Calculated properties

Q: What does DFT-r2SCAN give for AcGa(PO4)2 (space group P-3, trigonal)?
A: The electric field gradient (EFG) Vzz at gallium nuclei is -1.51 ×10²¹ V/m², the EFG asymmetry parameter η at the Ga site is 0.00, the Ga NQCC (absolute value) is 6.25 MHz, the max. NQR freq. (Ga) is 3.13 MHz, the electric field gradient (EFG) Vzz at actinium nuclei is -10.4 ×10²¹ V/m² and the EFG asymmetry parameter η at the Ac site is 0.00.

Task: estimate the DFT-r2SCAN result for NiZn3 (space group P63/mmc).
Answer: electric field gradient (EFG) Vzz at nickel nuclei -0.94 ×10²¹ V/m², EFG asymmetry parameter η at the Ni site 0.00, Ni NQCC (absolute value) 3.70 MHz, max. NQR freq. (Ni) 1.85 MHz, electric field gradient (EFG) Vzz at zinc nuclei 1.32 ×10²¹ V/m² and EFG asymmetry parameter η at the Zn site 0.44

Q: What does DFT-r2SCAN give for Sc2Cu2Zn (space group Immm)?
A: The electric field gradient (EFG) Vzz at scandium nuclei is -0.74 ×10²¹ V/m², the EFG asymmetry parameter η at the Sc site is 0.26, the Sc NQCC (absolute value) is 3.93 MHz, the max. NQR freq. (Sc) is 0.836 MHz, the electric field gradient (EFG) Vzz at copper nuclei is 6.30 ×10²¹ V/m² and the EFG asymmetry parameter η at the Cu site is 0.16.

Q: What does DFT-r2SCAN give for Ag7Zr6F31 (space group R-3, rhombohedral)?
A: The electric field gradient (EFG) Vzz at zirconium nuclei is 8.64 ×10²¹ V/m², the EFG asymmetry parameter η at the Zr site is 0.12, the Zr NQCC (absolute value) is 36.8 MHz and the max. NQR freq. (Zr) is 11.0 MHz.